We ran r2SCAN on Ta<sub>2</sub>N (I4<sub>1</sub>/amd) and found that its crystallographic density D<sub>x</sub> is 15.83 g cm⁻³, its energy of cohesion is 7.84 eV atom⁻¹ and its total DOS at the Fermi energy is 0.363 per eV per atom. Measurements on Ta2N (P63/mmc) find a cohesive energy of 7.98 eV per atom (atomization enthalpy at 298 K, thermochemical cycle). Measurements on Ta2N (hexagonal) find a density of 15.81 g/cm³.
We ran r2SCAN on BaZnSb2O5 (C2/c) and found that its crystallographic density D<sub>x</sub> is 5.44 g cm⁻³, its decomposition energy ΔE<sub>d</sub> (compound minus competing phases) is 70 meV per atom and its energy of cohesion is 4.37 eV atom⁻¹.